Calculated properties

| crystal | symmetry | system | method | remark | result |
|---|---|---|---|---|---|
| wurtzite aluminium nitride | - | vacancy-O pair (Vac$_{\mathrm{N}}$–O$_{\mathrm{N}}$), charge +1, spin 1/2, about Cs symmetry, nucleus: N with 4 Al at 1.87 to 1.90 Å, 3.68 Å from the atom with the most spin, mean of 2 alike | PBEsol on HSE06 geometries | - | a$_{iso}$(¹⁴N) 6.83 MHz; dipolar hyperfine coupling T of ¹⁴N (A∥ = A$_{iso}$ + 2T) 1.11 MHz; C$_Q$(¹⁴N) 0.25 MHz; Voronoi spin population of the atom 0.023 electrons |
| amorphous TiO2 with 4.1 OH per nm² | - | tetrakis(dimethylamido)hafnium adsorbed on a full inhibitor layer of aniline (bound by aniline + OH* → C6H6N* + H2O; 2.7 per nm²), 1.46 nm² cell, gas at 10 Pa | transition-state theory on r2SCAN+rVV10 | not checked against measurements; one patch of a glass that a learned potential made; with estimated vibrations | log10 θ$_{mol}$,eq (fractional, non-reactive) at 250 °C 0.0 |
| rutile TiO2 with 2 Nd for Ti and 1 O vacancy in 8 formula units | - | lowest arrangement found, stress-free, space group P1 | PBEsol | not checked against measurements; the rutile cell is partly reconstructed; 4f levels left out | theoretical VBM–CBM gap 2.63 eV |
| gas-phase IrF$_6$···BH$_3$ adduct formed prior to ligand exchange to IrHF$_5$ and BH$_2$F | - | quartet | ωB97X-D3(BJ) | - | ΔS with respect to the free reactants at 298 K and 1 bar -97.0 J/(mol K); net Hirshfeld charge on the first reactant moiety -0.27 e; net unpaired spin population on the atoms from the first reactant 2.08 |
| adsorbate-free CoSi$_2$(111) cut to expose an intact Si-Co-Si sandwich layer | - | N atom (bonded to 2 C and Si, and to Si of the surface; one of 2 alike) of intact adsorbed SiH(NMe2)3, coverage 0.91 per nm² | RPBE ΔSCF on r2SCAN+rVV10 geometries | its lab check passed, but had no case like this; at best metastable, as a reacted form is lower; the hole is probably overscreened in this small cell | BE(N 1s) relative to the Fermi edge with single-line experimental calibration 400.17 eV |
| the gas-phase dissociation AlMe(tBu) → Al(tBu) + CH3 | - | - | ωB97M-V//ωB97X-D3(BJ) | not checked against measurements | D_0 1.81 eV |
| intermediate in the aqueous cleavage of the Si-H bond of SiHF2-H by water | - | 3 further explicit waters, in pure water, associative path; at this point: adduct | ωB97M-V/SMD//B3LYP-D4 | a structure keeps a stray imaginary mode | Si-H Wiberg bond order (bond to the leaving group) 0.85; partial charge on the central Si from IAO population analysis 1.46 e; net atomic charge of the leaving H from IAO population analysis -0.25 e; WBI of the newly formed Si–O bond 0.64 |
| dissociation of Al(CH$_3$CH(CH$_2$)CH$_3$)2F* into Al(CH$_3$CH(CH$_2$)CH$_3$)2* and F* on Al/Co-terminated CoAl(110) | - | - | harmonic transition-state theory on rev-vdW-DF2 | this method missed its lab check on barriers; only an estimate, as no saddle converged | log10 of the forward rate coefficient in s⁻¹ at 200 °C 6.2; log10 of the forward rate coefficient in s⁻¹ at 300 °C 7.5; log10 of the forward rate coefficient in s⁻¹ at 400 °C 8.3; base-10 logarithm of the per-site reverse rate constant in s⁻¹ at 300 °C and unit coverages 11.1; log10 of the reactive sticking coefficient at 300 °C 0.0 |
| amorphous In-Ga-Zn oxide (In:Ga:Zn = 1:3:6) | - | Zn atom (bonded to 3 O; to 4 O without the defect; 3.45 Å from the defect) at interstitial H (charge -1; as a hydroxyl; nearest metals Zn at 2.4 Å, Zn at 2.4 Å, In at 2.6 Å, Zn at 2.7 Å and Zn at 2.7 Å) | r2SCAN | such values missed their lab check; a learned potential made the glass; metals trap two of the electrons, and in HSE06 such forms are almost never as stable as charge +1 | C_Q (e²qQ/h) of ⁶⁷Zn 14.4 MHz; asymmetry parameter η of the electric field gradient tensor 0.25 |
| an O vacancy near the interface of amorphous SiO2 on amorphous InGaZnO4 (model 2) | - | 1.3 Å into the amorphous InGaZnO4 from interface 2, total charge 0, reaction: the O vacancy + H2 → 2 H on its cations | r2SCAN | one path at one site in one model; an end point may not be fully relaxed; more than one step, with one saddle converged; not checked against measurements | backward barrier 1.37 eV |
| 3C-carborundum | F$\bar{4}$3m | Ni incorporated on the Si sublattice (Ni$_{\mathrm{Si}}$), net spin 2 μB at charge 0 and 3 μB at charge -1 | HISS | such values missed their lab check | PL band width W(0 K) for electron capture by the 0 state 0.36 eV; emission bandwidth at 0 K for hole capture by a center of charge -1 0.35 eV |
| surface reaction SiF$_3$CH$_3$_ads → CH$_3$_ads + SiF$_3$_ads on NbSi$_2$(10$\bar{1}$2), Si termination | - | - | rev-vdW-DF2 | this method missed its lab check; the surface itself rearranges; a much lower path may exist; DFT didn't follow the whole path | transition-state energy relative to the adsorbed reactant 1.16 eV; transition-state energy referenced to the vapor-phase reactant 0.85 eV |
| an isolated pair of neutral Cr and As atoms | - | lowest electronic state found, relative to the separate atoms | scalar-relativistic ωB97M-V | not checked against measurements | potential energy of interaction with the atoms 2 Å apart -1.035 eV; potential energy of interaction with the atoms 2.2 Å apart -1.689 eV |
| alpha-quartz silicon(IV) oxide | P3$_2$21 | interstitial Cu (Cu$_{\mathrm{i}}$), charge +2, spin 1/2, about C1 symmetry, nucleus: Si with 4 O at 1.57 to 1.69 Å, 2.76 Å from the atom with the most spin, the lower in isotropic coupling's size of 2 such | PBEsol on HSE06 geometries | - | Voronoi spin population of the atom -0.001 electrons |
| Ir single atom + V_Se(top) in free-standing 1H-MoSe$_2$ monolayer | - | where it lands from above, in a periodic sheet of 80 atoms | r2SCAN+rVV10 | - | top filled electronic level, measured from the vacuum level on the side where the atom sits -5.17 eV; bottom empty electronic level, measured from the vacuum level on the side where the atom sits -4.73 eV |
| Ge(100)-(2×1):H with one H per dimer atom | - | etch step (*Ge)GeF3 + H2O(g) → *GeH + GeF3(OH)(g) (H2O breaking the last Ge-Ge back bond; once the site has reacted with 2 HF), 1.28 nm² cell | transition-state theory on RPBE//r2SCAN+rVV10 | r2SCAN+rVV10 missed its lab check on barriers | log10(r/s⁻¹) for barrier crossing per vacant site from the gas at 1 Torr and 25 °C -36.4; log10(r/s⁻¹) for barrier crossing per vacant site from the gas at 1 Torr and 250 °C -19.9; log10(r/s⁻¹) for barrier crossing per vacant site from the gas at 1 Torr and 600 °C -10.9 |
| a 3-atom Al cluster on Cu(100) | - | unreacted with the surface | PBEsol | the same calculation in r2SCAN+rVV10 missed its lab check | energy of the heaped or upright form less the flat-lying form 1.54 eV |
| bare Ru(0001) slab | - | HCOOH adsorbed, 1.01 nm² cell, gas at 10 Pa | transition-state theory on rev-vdW-DF2//r2SCAN+rVV10 | this method missed its lab check on desorption | log10 θ$_{mol}$,eq (fractional, non-reactive) at 250 °C -4.8 |
| gas-phase dissociative ionization e⁻ + Zr(NEt2)2 → Zr(NEt2) + NEt2⁺ (rearranged) + 2 e⁻ | - | - | PBE0-D3(BJ)//ωB97X-D3(BJ) | not checked against measurements; a ground state's spin is unsure | thermochemical threshold at 0 K 9.05 eV |
| a-AlF$_3$ | - | ligand transfer F* + Hhfac → hfac* + HF, which hands hfac to a top Al atom (originally bonded to 5 F), 1.39 nm² cell | r2SCAN+rVV10 | one site of one small amorphous model; the product has a lower form | r(O–Al) for the newly formed bond, product 1.74 Å |
| aqueous-phase reaction between SiH$_2$F(SiH$_3$) and H$_2$O forming HF and SiH$_2$(OH)(SiH$_3$) | - | undissociated molecules at 1 mol/L in pure water, no explicit solvent | DLPNO-CCSD(T)/CBS//B3LYP-D4 plus ωB97M-V/SMD solvation | checked against only a few measurements; the continuum hydrates HF too weakly | Gibbs free energy of reaction at 25 °C 31.8 kJ/mol |
| the gas-phase ion-pair formation e⁻ + Pb(OH)2 → Pb(OH)⁺ + OH⁻ + e⁻ | - | - | r2SCAN-D4//ωB97X-D3(BJ) | not checked against measurements | thermochemical threshold at 0 K 8.81 eV |
| TiN (100), bare | - | reaction BuCCH → C6H9* + H* (by C-H scission, with the H going to the surface's N; BuCCH = 1-hexyne), 1.16 nm² cell | r2SCAN+rVV10 | - | d$_{TS}$(H–N) of the bond formed in the reaction 1.29 Å; C–H separation at the saddle point for the bond that breaks 1.42 Å; lower limit on the imaginary-mode wavenumber at the TS 1236 cm-1 |
| single Rh adatom at an A-type step on Rh(111) with Si in every other edge site | - | - | transition-state theory on PBEsol | the same calculation in r2SCAN+rVV10 missed its lab check on barriers; the adatom is metastable, as it's lower once it enters or rearranges the surface; the added element's arrangement is assumed; only a scale, as the barrier is under 3 kT | terrace hopping rate per path at 400 °C 1.3e+11 s⁻¹ |
| amorphous In-Ga-Zn-O (In:Ga:Zn = 2:1:1) | - | O atom (bonded to 2 In and 1 Ga; 3.41 Å from the defect) at interstitial H (charge -1; as a hydroxyl; nearest metals Zn at 2.3 Å, In at 2.6 Å, In at 2.7 Å, In at 3.0 Å and In at 3.0 Å) | r2SCAN | such values missed their lab check; a learned potential made the glass; it may ionize in a larger cell; metals trap two of the electrons, and in HSE06 such forms are almost never as stable as charge +1 | NQCC C_Q for ¹⁷O 5.27 MHz; asymmetry parameter η of the electric field gradient tensor 0.72 |
| the reaction CHCCHCCF2* → CCCHCCF2* + H* on Al-terminated θ-CuAl2(001) | - | - | rev-vdW-DF2 | this method missed its lab check | transition-state energy relative to the adsorbed reactant 1.42 eV; transition-state energy referenced to the vapor-phase reactant -2.46 eV |
| bixbyite indium sesquioxide | Ia$\bar{3}$ | Cl incorporated on the O sublattice (Cl$_{\mathrm{O}}$), charge +1 | PBEsol | - | distance between Cl and its 4th closest In neighbour 2.64 Å; k$_{stretch}$(Cl–In) for the 4th nearest In 2.6 eV/Å² |
| amorphous HfO2 with 6.7 OH per nm² | - | reaction O-H* + Hf(OtBu)4 → O-Hf(OtBu)3* + tBuOH (Hf(OtBu)4 = tetrakis(tert-butoxo)hafnium) at a full inhibitor layer of butanethiol (bound by BuSH + OH* → C4H9S* + H2O; 3.3 per nm²), 1.19 nm² cell, gas at 10 Pa | transition-state theory on HSE06-D3(BJ)//r2SCAN+rVV10 | not checked against measurements; a surface atom is drawn up, over an unknown barrier; an unconfirmed saddle; crowded by its periodic images; one patch of a glass that a learned potential made; with estimated vibrations | Arrhenius activation energy referenced to the adsorbed state at 250 °C 1.55 eV; log10 of the rate constant from the adsorbed state in s⁻¹ at 250 °C -5.3 |
| Rh$_2$Si | Pnma | stoichiometric crystal | r2SCAN + transition-state theory with r2SCAN vibrations | this method missed its lab check on diffusion in compounds; a lower path may exist | activation energy for net-transport (not tracer) diffusion of Si along the b axis at 300 °C 3.81 eV; lg D of Si parallel to b at 100 °C, mass-transport diffusivity rather than tracer diffusivity, D in cm² s⁻¹ -52.0; lg D of Si parallel to b at 300 °C, mass-transport diffusivity rather than tracer diffusivity, D in cm² s⁻¹ -34.0; lg D of Si parallel to b at 400 °C, mass-transport diffusivity rather than tracer diffusivity, D in cm² s⁻¹ -29.0; pre-exponential factor of the net-transport (non-tracer) diffusion coefficient of Si along the b axis 0.4 cm²/s; V$_a$ of D_Si parallel to the b-axis (net-transport diffusivity, not tracer) 1.25 atomic volumes |
| gaseous BH2(AsH3)⁺ | - | singlet, cation of: (arsine)dihydridoboron | ωB97X-D3(BJ) | - | B–H distance (center to ligand) 1.182 Å; B–As distance 2.063 Å; As–B–H valence angle 116 degrees; angle between two B–H bonds 128 degrees |
| wurtzite gallium mononitride | P6$_3$mc | interstitial Mo (Mo$_{\mathrm{i}}$) | HSE06 | a lower state may be missing; less sure for a partly filled d or f shell; the host's gap may be too narrow; this method missed its lab check | transition level (4+/3+) above E$_v$ 0.65 eV; transition level (4+/3+) below E$_c$ 2.57 eV; triple donor level (3+/2+) above E$_v$ 1.53 eV; triple donor level (3+/2+) below E$_c$ 1.68 eV; double donor level (2+/+) above E$_v$ 2.44 eV; double donor level (2+/+) below E$_c$ 0.77 eV |
| wurtzite AlN(0001) capacitor with shorted RuAl(110) electrodes | - | 8 cation planes thick, CsCl-type RuAl strained to fit the film, abrupt single-domain model | r2SCAN+rVV10 | the same calculation in HSE06 missed its lab check; the electrode is strained by up to 6.2%; an electrode reconstructed | electron SBH at the interface on the tail side of the polarization vector 2.66 eV; n-type Schottky barrier with polarisation pointing towards the interface 3.00 eV; E$_F$ − E$_V$ at the interface that the polarisation points away from 2.28 eV; Schottky barrier for holes Φ$_{Bp}$ (P toward the contact) 1.93 eV |